Computed values

At the DFT-PBE level, trigonal Mo5 N8 W3 [No. 156] (+3% biaxial strain in the (0001) plane) shows a lattice parameter along the a axis of 5.918 Å, a unit cell dimension c of 5.587 Å, a crystal density of 11.20 g/cm³, a ⟨dNN⟩ of 2.174 Å, a shortest N–neighbor distance in the first coordination shell of 2.164 Å and a longest N bond length in the first coordination shell of 2.272 Å.
At the DFT-PBEsol level, Ca3ZnF8 [Cmmm] shows a lattice parameter along the a axis of 7.111 Å, a unit-cell edge length b of 7.158 Å, a unit cell dimension c of 6.881 Å, a crystal density of 3.201 g/cm³, a ⟨dNN⟩ of 2.125 Å and a shortest Ca–neighbor distance in the first coordination shell of 2.203 Å.
At the DFT (r2SCAN) level, La3Sc [Imm2] (+2.4% uniaxial strain along [010]) shows a lattice parameter along the a axis of 3.707 Å, a unit-cell edge length b of 12.04 Å, a unit cell dimension c of 6.226 Å, a crystal density of 5.517 g/cm³, a ⟨dNN⟩ of 3.510 Å and a shortest Sc–neighbor distance in the first coordination shell of 3.489 Å.
At the DFT-PBEsol level, trigonal Al3 As2 Sb1 [No. 156] (-0.75% uniaxial strain along [0001]) shows a lattice parameter along the a axis of 4.138 Å, a unit cell dimension c of 10.06 Å, a crystal density of 3.924 g/cm³, a ⟨dNN⟩ of 2.486 Å, a shortest As–neighbor distance in the first coordination shell of 2.453 Å and a longest As bond length in the first coordination shell of 2.504 Å.